First-principles data

2H-WSe2:Re (P63/mmc, [Re] = 3.2×10²⁰ cm⁻³, 2% of W sites) (bulk van der Waals crystal, ordered neutral dopants, lattice fixed at undoped-host r2SCAN+rVV10 values, mm2 (C2v) site, without spin-orbit coupling) was studied in TASK on r2SCAN+rVV10 geometries (remark: not checked against measurements; another form is close in energy, and other methods may prefer it), where its atom-projected weight of Re at the conduction band edge E_C equals 5.7 % and its conduction band edge spin splitting (minority minus majority) equals -0.046 eV.